{"compound": "Dy3TmS6", "space_group": "R-3", "method": "r²SCAN+rVV10 shifted to the HSE06 gap", "refractive index at 589 nm (across c)": 2.47, "refractive index at 589 nm (along c)": 2.43}
{"compound": "IrF3", "space_group": "R-3c", "method": "r²SCAN shifted to the HSE06 gap", "refractive index at 589 nm (across c)": 2.08, "refractive index at 589 nm (along c)": 2.14}
{"compound": "Si3H", "space_group": "R-3m", "method": "r²SCAN+rVV10 shifted to the HSE06 gap", "refractive index at 589 nm (across c)": 3.33, "refractive index at 589 nm (along c)": 2.88}
{"compound": "CaWO4", "space_group": "I41/amd", "method": "r²SCAN shifted to the HSE06 gap", "refractive index at 589 nm (across c)": 1.86, "refractive index at 589 nm (along c)": 1.95, "experiment": "CaWO4 (I41/a): refractive index 1.92 (single crystal, at 589 nm, in the basal plane, 298 K); CaWO4 (scheelite, I41/a): refractive index 1.94 (at 589 nm, along c)"}
{"compound": "Au3AsS3", "space_group": "R3c", "method": "r²SCAN shifted to the HSE06 gap", "refractive index at 589 nm (across c)": 3.24, "refractive index at 589 nm (along c)": 3.17}
{"compound": "Tl3Mn2Cl7", "space_group": "I4/mmm", "method": "r²SCAN+U+rVV10 shifted to the HSE06 gap", "refractive index at 589 nm (across c)": 2.01, "refractive index at 589 nm (along c)": 2.04}
{"compound": "CsRbNaSb", "space_group": "P-3m1", "method": "r²SCAN+rVV10 shifted to the HSE06 gap", "refractive index at 589 nm (across c)": 3.14, "refractive index at 589 nm (along c)": 3.07}
{"compound": "Na2Mn(SO4)2", "space_group": "C2/c", "method": "r²SCAN+U shifted to the HSE06 gap", "refractive index at 589 nm (at 4° from c)": 1.60, "refractive index at 589 nm (along b)": 1.61, "refractive index at 589 nm (nearly perpendicular to the bc plane)": 1.61}
{"compound": "GdLu3S6", "space_group": "P21/m", "method": "r²SCAN shifted to the HSE06 gap", "refractive index at 589 nm (at 5° from a)": 2.69, "refractive index at 589 nm (along b)": 2.73, "refractive index at 589 nm (nearly perpendicular to the ab plane)": 2.73}
{"compound": "Tb2ErN3", "space_group": "P-3m1", "method": "r²SCAN shifted to the HSE06 gap", "refractive index at 589 nm (across c)": 2.92, "refractive index at 589 nm (along c)": 2.91}
{"compound": "Gd2W2O9", "space_group": "P-1", "method": "r²SCAN shifted to the HSE06 gap", "refractive index at 589 nm (at 37° from a)": 2.12, "refractive index at 589 nm (at 36° from b)": 2.23, "refractive index at 589 nm (at 36° from c)": 2.31}
{"compound": "K2AgCaBr5", "space_group": "Cmc21", "method": "r²SCAN+rVV10 shifted to the HSE06 gap", "refractive index at 589 nm (along a)": 1.82, "refractive index at 589 nm (along b)": 1.81, "refractive index at 589 nm (along c)": 1.82}
{"compound": "Cs2Zn3GeP4", "space_group": "C222", "method": "r²SCAN+rVV10 shifted to the HSE06 gap", "refractive index at 589 nm (along a)": 3.26, "refractive index at 589 nm (along b)": 2.76, "refractive index at 589 nm (along c)": 3.27}
{"compound": "CaP3", "space_group": "C2/m", "method": "r²SCAN shifted to the HSE06 gap", "refractive index at 589 nm (at 50° from a)": 3.58, "refractive index at 589 nm (along b)": 3.81, "refractive index at 589 nm (at 28° from c)": 4.21}
{"compound": "K2Cd2Ge2O7", "space_group": "P-31m", "method": "r²SCAN shifted to the HSE06 gap", "refractive index at 589 nm (across c)": 1.85, "refractive index at 589 nm (along c)": 1.81}
{"compound": "CsPuSbO6", "space_group": "Imma", "method": "r²SCAN shifted to the HSE06 gap", "refractive index at 589 nm (along a)": 2.15, "refractive index at 589 nm (along b)": 2.19, "refractive index at 589 nm (along c)": 2.12}
{"compound": "YAlGeO5", "space_group": "C2/c", "method": "r²SCAN shifted to the HSE06 gap", "refractive index at 589 nm (at 9° from a)": 1.81, "refractive index at 589 nm (nearly perpendicular to the ab plane)": 1.85, "refractive index at 589 nm (along b)": 1.90}
{"compound": "NaVWO6", "space_group": "Cm", "method": "r²SCAN shifted to the HSE06 gap", "refractive index at 589 nm (along b)": 2.00, "refractive index at 589 nm (along c)": 2.02, "refractive index at 589 nm (perpendicular to the bc plane)": 2.24}
{"compound": "Li2PbGeSe2S2", "space_group": "C2", "method": "r²SCAN shifted to the HSE06 gap + spin-orbit coupling", "refractive index at 589 nm (at 51° from c)": 3.01, "refractive index at 589 nm (along b)": 3.18, "refractive index at 589 nm (at 13° from a)": 3.41}
{"compound": "Mg3Si4O10(O2)", "space_group": "Cc", "method": "r²SCAN+rVV10 shifted to the HSE06 gap", "refractive index at 589 nm (at 30° from a)": 1.53, "refractive index at 589 nm (along b)": 1.55, "refractive index at 589 nm (at 24° from c)": 1.57}
{"compound": "W2O2(PO4)(P2O7)", "space_group": "P-1", "method": "r²SCAN+U shifted to the HSE06 gap", "refractive index at 589 nm (at 22° from c)": 1.86, "refractive index at 589 nm (at 17° from a)": 1.89, "refractive index at 589 nm (at 30° from b)": 2.04}
{"compound": "LiPb2SbTe4", "space_group": "P2/m", "method": "r²SCAN+rVV10 shifted to the HSE06 gap", "refractive index at 589 nm (along b)": 3.71, "refractive index at 589 nm (at 52° from a)": 3.57, "refractive index at 589 nm (at 33° from c)": 3.62}
{"compound": "AgInSeS", "space_group": "I212121", "method": "r²SCAN+rVV10 shifted to the HSE06 gap", "refractive index at 589 nm (along a)": 2.80, "refractive index at 589 nm (along b)": 2.85, "refractive index at 589 nm (along c)": 2.71}
{"compound": "RbLi2MnCl6", "space_group": "P1", "method": "r²SCAN+U+rVV10 shifted to the HSE06 gap", "refractive index at 589 nm (at 54° from b)": 2.17, "refractive index at 589 nm (at 28° from a)": 2.38, "refractive index at 589 nm (at 45° from b)": 2.41}